First-principles data

Formula & Space group & Method & Remark & Result \\
\hline
Cu3NiSi4O12 & P2/m & r2SCAN+U & - & volume 11.6 Å³/atom \\
Ag2Ge2RuS5 & Amm2 & r2SCAN+rVV10 & - & density 5.32 g/cm³; energy above competing phases 58 meV/atom; cohesive energy 4.00 eV/atom \\
cubic lanthanum cobaltate & - & r2SCAN & - & mass that the first step gives off as O2 9.8 % \\
Li2Hf2IrPtAlSn & Cc & r2SCAN & - & density 11.68 g/cm³; energy above competing phases -2 meV/atom; cohesive energy 5.34 eV/atom \\
Pd7B3 (10-11) & P63mc & r2SCAN & - & surface energy 1.64 J/m2 \\
Co2NiZnGa2 (0001) & P-3m1 & r2SCAN & - & surface energy 1.94 J/m2 \\
TiCu3Si3 & P4/nmm & r2SCAN & - & density 5.65 g/cm³; energy above competing phases 75 meV/atom; cohesive energy 4.54 eV/atom; states at Fermi level 0.27 per eV per atom \\
NbOF & P-1 & r2SCAN & - & energy of formation -2.83 eV/atom \\
ZrVZn & P4mm & r2SCAN & - & density 6.86 g/cm³; energy above competing phases 31 meV/atom; cohesive energy 4.13 eV/atom; states at Fermi level 0.84 per eV per atom \\
Ni2Pd5Zn & I4/mmm & r2SCAN & - & energy of formation -0.15 eV/atom \\
Ti3MoN5 & C2/m & r2SCAN & - & density 5.80 g/cm³; cohesive energy 6.31 eV/atom; states at Fermi level 0.222 per eV per atom \\
ScAs3Se6 & P-1 & r2SCAN+rVV10 & - & volume 25.4 Å³/atom \\
AgNiO3 & Cmmm & r2SCAN, from the Fermi surface & - & mean plasma frequency 1.90 eV \\
IrSb2O5 & Pbcn & r2SCAN+rVV10 & the magnetic order is undecided & largest atomic moment 0.29 μB; magnetisation 0.07 T; size of the spin polarisation at Fermi level 64 %; lead of parallel spins over the best other order 0.0 meV per magnetic atom \\
HfMo & Pm-3m & r2SCAN & - & calculated band gap 0.00 eV \\
TiTaMn2 & Fm-3m & PBEsol & - & energy of formation -0.27 eV/atom \\